Computed values

crystal	symmetry	case	method	remark	result
monoclinic Ta2O5	Cm	-0.8% uniaxial strain parallel to [001]	PBE	-	total energy per atom referenced to zero strain 0.802 meV/atom; uniaxial stress (tension positive) -2.193 GPa
orthorhombic ordered SnS0.5Se0.5	Pmm2	biaxial ε_∥ = -1%, (001) plane	PBE	-	total energy per atom referenced to zero strain 1.763 meV/atom; average in-plane stress (tensile positive) -1.002 GPa
trigonal Ca2AsCl	P3m1	biaxial ε_∥ = +3%, (0001) plane	PET-MAD-S 1.6 (machine-learned potential)	-	total energy per atom referenced to zero strain 10.77 meV/atom; average in-plane stress (tensile positive) 1.831 GPa
monoclinic Sc2GaIn3N6	Cm	biaxial ε_∥ = -1%, (100) plane	PBEsol	-	total energy per atom referenced to zero strain 2.447 meV/atom; average in-plane stress (tensile positive) -3.332 GPa
trigonal InGa2Al3N6	P3m1	biaxial ε_∥ = -0.8%, (10-10) plane	PET-OMat-S+D3(BJ) (machine-learned potential)	-	total energy per atom referenced to zero strain 1.673 meV/atom; average in-plane stress (tensile positive) -2.951 GPa
C	-	two-dimensional structure, uniaxial ΔL/L_0 = +0.5% along the in-plane direction orthogonal to a shortest lattice vector	rSCAN	doubtful: the k-mesh, or the interpolation on it, may be too coarse	total energy per atom referenced to zero strain 0.106 meV/atom; σ_2D (uniaxial, tensile positive) 1.311 N/m
orthorhombic ordered Zr0.25Ti0.75O2	C222	-1.6% uniaxial strain parallel to [001]	PET-OMat-S (machine-learned potential)	-	total energy per atom referenced to zero strain 1.359 meV/atom; uniaxial stress (tension positive) -2.197 GPa
In6TeSSe4	-	two-dimensional structure, uniaxial strain of +3.2% in the sheet plane, transverse to the shortest primitive vector, no Poisson relaxation	r2SCAN	-	total energy per atom referenced to zero strain 6.039 meV/atom; σ_2D (uniaxial, tensile positive) 1.691 N/m
orthorhombic MnVO4	Cmmm	biaxial ε_∥ = -1%, (001) plane	PET-OMat-S (machine-learned potential)	-	total energy per atom referenced to zero strain 1.979 meV/atom; average in-plane stress (tensile positive) -3.226 GPa
rhombohedral NaLiTa2O6	R32	+3% uniaxial strain parallel to [1-100]	PBE	-	total energy per atom referenced to zero strain 6.773 meV/atom; uniaxial stress (tension positive) 6.125 GPa
rhombohedral BiAlO3	R3m	(0001) plane strained biaxially by -3%, remaining dimensions unchanged	PET-MAD-S 1.6 (machine-learned potential)	-	total energy per atom referenced to zero strain 26.62 meV/atom; average in-plane stress (tensile positive) -13.80 GPa
Ge3SiO8	C2/m	+1.5% uniaxial strain along [100]	rigid-ion Morse (force field)	-	total energy per atom referenced to zero strain 2.159 meV/atom; uniaxial stress (tension positive) 5.002 GPa
tetragonal Ba2ZrPbO6	P4/mmm	+2% uniaxial strain parallel to [001]	PBEsol	-	total energy per atom referenced to zero strain 4.205 meV/atom; uniaxial stress (tension positive) 4.340 GPa
InGaAlSb3	P3m1	+1.5% uniaxial strain along [1-100]	PBEsol	-	total energy per atom referenced to zero strain 1.348 meV/atom; uniaxial stress (tension positive) 0.988 GPa
tetragonal Li2FeCuO4	I-4m2	-0.5% uniaxial strain parallel to [001]	PET-OMat-S (machine-learned potential)	-	total energy per atom referenced to zero strain 0.101 meV/atom; uniaxial stress (tension positive) -0.733 GPa
rhombohedral KNbO3	R3m	biaxial ε_∥ = +2%, (0001) plane	LDA	-	total energy per atom referenced to zero strain 9.595 meV/atom; average in-plane stress (tensile positive) 6.004 GPa
orthorhombic ordered InTe0.5S0.5	Fmmm	-1.6% uniaxial strain parallel to [001]	PBEsol	-	total energy per atom referenced to zero strain 1.009 meV/atom; uniaxial stress (tension positive) -0.308 GPa
rhombohedral AlInO3	R3c	-4.5% uniaxial strain parallel to [11-20]	MACE-MPA-0 (machine-learned potential)	-	total energy per atom referenced to zero strain 17.61 meV/atom; uniaxial stress (tension positive) -11.50 GPa
trigonal CoAg2Cu5	P3m1	-2.25% uniaxial strain parallel to [1-100]	PET-OMat-S (machine-learned potential)	-	total energy per atom referenced to zero strain 2.439 meV/atom; uniaxial stress (tension positive) -2.550 GPa
HfSn2	P6222	+2.4% biaxial strain in the (0001) plane, other dimensions held	PBE	doubtful	total energy per atom referenced to zero strain 16.56 meV/atom
orthorhombic Cu3VSe2S2	Cmm2	(010) plane strained biaxially by +2.4%, remaining dimensions unchanged	PET-OMAD-S+D3(BJ) (machine-learned potential)	-	total energy per atom referenced to zero strain 7.473 meV/atom; average in-plane stress (tensile positive) 2.537 GPa
akimotoite (MgSiO3)	R-3	biaxial ε_∥ = -1.5%, (0001) plane	PBEsol	-	total energy per atom referenced to zero strain 7.353 meV/atom; average in-plane stress (tensile positive) -8.630 GPa
monoclinic La2TaSbO8	Cm	biaxial ε_∥ = +1%, (010) plane	PBEsol	-	total energy per atom referenced to zero strain 1.855 meV/atom; average in-plane stress (tensile positive) 2.152 GPa
NiAs-type BaO	P63/mmc	biaxial ε_∥ = +1%, (0001) plane	PBE	-	total energy per atom referenced to zero strain 1.726 meV/atom; average in-plane stress (tensile positive) 1.509 GPa
rutile VO2	-	biaxial ε_∥ = +1.6%, (100) plane	SevenNet-0 (machine-learned potential)	-	total energy per atom referenced to zero strain 3.675 meV/atom; average in-plane stress (tensile positive) 2.376 GPa
rhombohedral ordered InP0.8Sb0.2	R3m	biaxial ε_∥ = -1%, (11-20) plane	PBEsol	-	total energy per atom referenced to zero strain 1.648 meV/atom; average in-plane stress (tensile positive) -1.054 GPa
Pt2PdNiGe4	Pm	-4.5% uniaxial strain along [001]	PET-OMat-S (machine-learned potential)	-	total energy per atom referenced to zero strain 10.40 meV/atom; uniaxial stress (tension positive) -4.517 GPa
tetragonal ordered In0.25Ga0.75N	P-4m2	biaxial ε_∥ = -1.2%, (001) plane	SevenNet-l3i5 (machine-learned potential)	-	total energy per atom referenced to zero strain 2.235 meV/atom; average in-plane stress (tensile positive) -2.383 GPa
orthorhombic WMoRu5Ir	Amm2	shear strain of +1.2% between the [100] and [001] directions	PET-OMat-S (machine-learned potential)	-	total energy per atom referenced to zero strain 0.885 meV/atom; shearing stress 1.613 GPa
In2Ga2SSe3	-	two-dimensional structure, +0.75% in-plane biaxial strain	PET-OMat-S (machine-learned potential)	-	total energy per atom referenced to zero strain 0.829 meV/atom; average in-plane stress (tensile positive) 0.529 N/m
Ga6AlAs6Sb	Cm	+1.6% biaxial strain in the (001) plane	GFN1-xTB (tight binding)	-	total energy per atom referenced to zero strain 3.522 meV/atom; average in-plane stress (tensile positive) 1.417 GPa
tetragonal ordered Ge0.5Si0.5O2	I41md	+0.75% uniaxial strain parallel to [001]	PET-OMat-S (machine-learned potential)	-	total energy per atom referenced to zero strain 0.708 meV/atom; uniaxial stress (tension positive) 3.380 GPa